hexagonal SnHfCu in P6_3mc by HSE06 → theoretical band gap 0.00 eV
triclinic MoN2F4 in P-1, -1.6% uniaxial strain along [100] by HISS → theoretical band gap 3.31 eV